Calculated properties

HSE run on Pb3Au6Nb2Ta in Cmmm finished: volume = 20.3 Å³/atom
GGA-PBEsol run on LaScNb2O8 in I-4 (remark: without LO-TO splitting) finished: highest zone-center phonon frequency = 782 cm-1
PET-OMat-S (machine-learned potential) run on CdSiN2 in R-3m, cell parameters taken from CdCN2 finished: lowest optical phonon at the zone centre (negative if imaginary) = 50.56 cm⁻¹
r2SCAN+SOC run on OsNb11 in Immm, at a pressure of 3 GPa finished: density of states within about 0.4 eV of the Fermi level = 1.058 states/eV per atom